We ran PET-OMat-S (machine-learned potential) on Cs2MoI6 (P-3m1) and found that its G<sub>VRH</sub> is 2.57 GPa, its aggregate Young's modulus Y (VRH) is 6.73 GPa, its C<sub>11</sub> is 15.21 GPa, its C<sub>12</sub> is 6.78 GPa, its C<sub>13</sub> is 1.57 GPa and its C<sub>33</sub> is 7.96 GPa.
We ran SevenNet-l3i5 (machine-learned potential) on Ba2SnPbO6 (P4/mmm) (1 + 1 superlattice) and found that its G<sub>VRH</sub> is 71.58 GPa, its aggregate Young's modulus Y (VRH) is 178.0 GPa, its Voigt-Reuss-Hill Poisson ratio ν<sub>VRH</sub> is 0.244, its longitudinal wave speed c<sub>L</sub> in a polycrystal is 5.343 km/s, its isotropic aggregate V<sub>S</sub> is 3.111 km/s and its elastic-constant Debye temperature T<sub>D</sub> is 410.9 K.
We ran vdW-DF2 on SrPb<sub>2</sub> (#164) and found that its G<sub>VRH</sub> is 11.51 GPa, its aggregate Young's modulus Y (VRH) is 30.04 GPa, its C<sub>11</sub> is 48.14 GPa, its C<sub>12</sub> is 18.71 GPa, its C<sub>13</sub> is 17.88 GPa and its C<sub>33</sub> is 30.89 GPa.
We ran vdW-DF-cx on Fr<sub>2</sub>ZnCdAs<sub>2</sub> (#187) (1/1 SL) and found that its G<sub>VRH</sub> is 16.77 GPa, its aggregate Young's modulus Y (VRH) is 42.21 GPa, its C<sub>11</sub> is 67.82 GPa, its C<sub>12</sub> is 30.29 GPa, its C<sub>13</sub> is 9.13 GPa and its C<sub>33</sub> is 43.64 GPa.
When BaPb<sub>2</sub> (#164) is calculated with vdW-DF2, the G<sub>VRH</sub> is 12.32 GPa, the aggregate Young's modulus Y (VRH) is 31.79 GPa, the C<sub>11</sub> is 47.20 GPa, the C<sub>12</sub> is 17.71 GPa, the C<sub>13</sub> is 17.54 GPa and the C<sub>33</sub> is 31.33 GPa.
When KSbSTe (#11) is calculated with MACE-MPA-0 (machine-learned potential), the G<sub>VRH</sub> is 11.54 GPa, the aggregate Young's modulus Y (VRH) is 28.44 GPa, the highest zone-center phonon frequency of the computed cell is 228.7 cm-1, the Voigt-Reuss-Hill Poisson ratio ν<sub>VRH</sub> is 0.232, the longitudinal wave speed c<sub>L</sub> in a polycrystal is 2.825 km/s and the isotropic aggregate V<sub>S</sub> is 1.669 km/s.
We ran MACE-MPA-0 (machine-learned potential) on Co<sub>3</sub>Ru<sub>3</sub>Al<sub>5</sub>Ge (#65) (2/2 SL) and found that its G<sub>VRH</sub> is 112.0 GPa, its aggregate Young's modulus Y (VRH) is 282.6 GPa, its Voigt-Reuss-Hill Poisson ratio ν<sub>VRH</sub> is 0.262, its longitudinal wave speed c<sub>L</sub> in a polycrystal is 6.801 km/s, its isotropic aggregate V<sub>S</sub> is 3.864 km/s and its elastic-constant Debye temperature T<sub>D</sub> is 548.4 K.
We ran SevenNet-l3i5 (machine-learned potential) on Pd<sub>5</sub>Sn (#65) and found that its G<sub>VRH</sub> is 41.79 GPa, its aggregate Young's modulus Y (VRH) is 114.4 GPa, its Voigt-Reuss-Hill Poisson ratio ν<sub>VRH</sub> is 0.369, its longitudinal wave speed c<sub>L</sub> in a polycrystal is 4.254 km/s, its isotropic aggregate V<sub>S</sub> is 1.938 km/s and its elastic-constant Debye temperature T<sub>D</sub> is 257.1 K.
When Pb<sub>3</sub>SeSI<sub>2</sub> (#10) (2/2 SL) is calculated with PET-MAD-S 1.6 (machine-learned potential), the G<sub>VRH</sub> is 8.72 GPa, the aggregate Young's modulus Y (VRH) is 22.40 GPa, the Voigt-Reuss-Hill Poisson ratio ν<sub>VRH</sub> is 0.284, the longitudinal wave speed c<sub>L</sub> in a polycrystal is 2.135 km/s, the isotropic aggregate V<sub>S</sub> is 1.172 km/s and the elastic-constant Debye temperature T<sub>D</sub> is 116.9 K.
We ran EAM (force field) on Fe<sub>2</sub>CoPdNi<sub>4</sub> (#123) (1/1 SL) and found that its G<sub>VRH</sub> is 57.26 GPa, its aggregate Young's modulus Y (VRH) is 152.6 GPa, its C<sub>11</sub> is 253.1 GPa, its C<sub>12</sub> is 70.55 GPa, its C<sub>13</sub> is 134.2 GPa and its C<sub>33</sub> is 180.9 GPa.
We ran SevenNet-0 (machine-learned potential) on CrFeIr<sub>6</sub> (#123) (1/1 SL) and found that its G<sub>VRH</sub> is 88.59 GPa, its aggregate Young's modulus Y (VRH) is 243.5 GPa, its Voigt-Reuss-Hill Poisson ratio ν<sub>VRH</sub> is 0.374, its longitudinal wave speed c<sub>L</sub> in a polycrystal is 4.832 km/s, its isotropic aggregate V<sub>S</sub> is 2.165 km/s and its elastic-constant Debye temperature T<sub>D</sub> is 302.8 K.
When NaScS2 (P3m1) is calculated with MACE-MPA-0 (machine-learned potential), the G<sub>VRH</sub> is 27.45 GPa, the aggregate Young's modulus Y (VRH) is 69.05 GPa, the C<sub>11</sub> is 105.1 GPa, the C<sub>12</sub> is 28.78 GPa, the C<sub>13</sub> is 20.05 GPa and the C<sub>33</sub> is 83.94 GPa.
When Y<sub>2</sub>Hf<sub>4</sub>C<sub>3</sub>N<sub>3</sub> (#13) (2/2 SL) is calculated with PET-OMat-S (machine-learned potential), the G<sub>VRH</sub> is 155.1 GPa, the aggregate Young's modulus Y (VRH) is 371.4 GPa, the Voigt-Reuss-Hill Poisson ratio ν<sub>VRH</sub> is 0.198, the longitudinal wave speed c<sub>L</sub> in a polycrystal is 6.336 km/s, the isotropic aggregate V<sub>S</sub> is 3.889 km/s and the elastic-constant Debye temperature T<sub>D</sub> is 542.3 K.
When CeSnO<sub>4</sub> (#166) (2/2 SL) is calculated with PET-OMat-S (machine-learned potential), the G<sub>VRH</sub> is 59.22 GPa, the aggregate Young's modulus Y (VRH) is 159.6 GPa, the Voigt-Reuss-Hill Poisson ratio ν<sub>VRH</sub> is 0.348, the longitudinal wave speed c<sub>L</sub> in a polycrystal is 5.969 km/s, the isotropic aggregate V<sub>S</sub> is 2.883 km/s and the elastic-constant Debye temperature T<sub>D</sub> is 415.3 K.
We ran PET-MAD-S 1.6 (machine-learned potential) on ZnCN<sub>2</sub> (#166) and found that its G<sub>VRH</sub> is 37.21 GPa, its aggregate Young's modulus Y (VRH) is 101.1 GPa, its C<sub>11</sub> is 150.6 GPa, its C<sub>12</sub> is 71.15 GPa, its C<sub>13</sub> is 84.89 GPa and its C<sub>33</sub> is 382.2 GPa.
We ran PBEsol on Fe3Pt4Ni (I4/mmm) and found that its G<sub>VRH</sub> is 107.4 GPa, its aggregate Young's modulus Y (VRH) is 279.8 GPa, its C<sub>11</sub> is 335.6 GPa, its C<sub>12</sub> is 199.6 GPa, its C<sub>13</sub> is 180.2 GPa and its C<sub>33</sub> is 330.2 GPa.
When AgInSeS (#6) (1/1 SL) is calculated with MACE-MPA-0 (machine-learned potential), the G<sub>VRH</sub> is 9.09 GPa, the aggregate Young's modulus Y (VRH) is 25.38 GPa, the Voigt-Reuss-Hill Poisson ratio ν<sub>VRH</sub> is 0.395, the longitudinal wave speed c<sub>L</sub> in a polycrystal is 3.226 km/s, the isotropic aggregate V<sub>S</sub> is 1.342 km/s and the elastic-constant Debye temperature T<sub>D</sub> is 149.9 K.
We ran PET-MAD-S 1.6 (machine-learned potential) on Ir<sub>2</sub>SnGe (#51) (1/1 SL) and found that its G<sub>VRH</sub> is 63.13 GPa, its aggregate Young's modulus Y (VRH) is 168.3 GPa, its Voigt-Reuss-Hill Poisson ratio ν<sub>VRH</sub> is 0.333, its longitudinal wave speed c<sub>L</sub> in a polycrystal is 4.351 km/s, its isotropic aggregate V<sub>S</sub> is 2.176 km/s and its elastic-constant Debye temperature T<sub>D</sub> is 277.7 K.
When Be8CoIrAl2 (P-4m2) (1 + 1 superlattice) is calculated with PET-OMat-S (machine-learned potential), the G<sub>VRH</sub> is 153.7 GPa, the aggregate Young's modulus Y (VRH) is 354.6 GPa, the Voigt-Reuss-Hill Poisson ratio ν<sub>VRH</sub> is 0.153, the longitudinal wave speed c<sub>L</sub> in a polycrystal is 8.138 km/s, the isotropic aggregate V<sub>S</sub> is 5.208 km/s and the elastic-constant Debye temperature T<sub>D</sub> is 812.7 K.
We ran Stillinger-Weber (force field) on Zn<sub>2</sub>Cd<sub>2</sub>S<sub>2</sub>SeTe (#81) (2/2 SL) and found that its G<sub>VRH</sub> is 33.15 GPa, its aggregate Young's modulus Y (VRH) is 85.17 GPa, its Voigt-Reuss-Hill Poisson ratio ν<sub>VRH</sub> is 0.284, its longitudinal wave speed c<sub>L</sub> in a polycrystal is 4.608 km/s, its isotropic aggregate V<sub>S</sub> is 2.529 km/s and its elastic-constant Debye temperature T<sub>D</sub> is 286.8 K.
We ran PBEsol on Li<sub>2</sub>Lu<sub>2</sub>Pd<sub>2</sub>SiGe (#160) (1/1 SL) and found that its G<sub>VRH</sub> is 47.95 GPa, its aggregate Young's modulus Y (VRH) is 125.1 GPa, its Voigt-Reuss-Hill Poisson ratio ν<sub>VRH</sub> is 0.304, its longitudinal wave speed c<sub>L</sub> in a polycrystal is 4.376 km/s, its isotropic aggregate V<sub>S</sub> is 2.320 km/s and its elastic-constant Debye temperature T<sub>D</sub> is 307.8 K.
We ran MACE-MPA-0 (machine-learned potential) on MgPb<sub>2</sub>SnSe<sub>4</sub> (#12) and found that its G<sub>VRH</sub> is 20.77 GPa, its aggregate Young's modulus Y (VRH) is 54.24 GPa, its Voigt-Reuss-Hill Poisson ratio ν<sub>VRH</sub> is 0.306, its longitudinal wave speed c<sub>L</sub> in a polycrystal is 3.343 km/s, its isotropic aggregate V<sub>S</sub> is 1.769 km/s and its elastic-constant Debye temperature T<sub>D</sub> is 195.5 K.
When Ti4Sn2CP (P-6m2) (2 + 2 superlattice) is calculated with PET-OMat-S (machine-learned potential), the G<sub>VRH</sub> is 69.10 GPa, the aggregate Young's modulus Y (VRH) is 173.9 GPa, the Voigt-Reuss-Hill Poisson ratio ν<sub>VRH</sub> is 0.258, the longitudinal wave speed c<sub>L</sub> in a polycrystal is 5.982 km/s, the isotropic aggregate V<sub>S</sub> is 3.414 km/s and the elastic-constant Debye temperature T<sub>D</sub> is 443.5 K.
When Ti4Cu3Ni3 (Cmmm) (1 + 1 superlattice) is calculated with EAM (force field) (remark: doubtful: it relaxed to a cell whose proportions differ from the given one's by over 8%), the G<sub>VRH</sub> is 36.52 GPa, the aggregate Young's modulus Y (VRH) is 99.42 GPa, the Voigt-Reuss-Hill Poisson ratio ν<sub>VRH</sub> is 0.361, the longitudinal wave speed c<sub>L</sub> in a polycrystal is 5.011 km/s, the isotropic aggregate V<sub>S</sub> is 2.337 km/s and the elastic-constant Debye temperature T<sub>D</sub> is 326.2 K.